formula & functional & valence band step from Si$_2$CN$_4$ to MgTe [eV] & conduction band step from Si$_2$CN$_4$ to MgTe [eV] \\
\hline
MgTe(10-10) deposited on Si$_2$CN$_4$(100) & r2SCAN+rVV10 with HSE06 band edges & 2.83 & 0.172 \\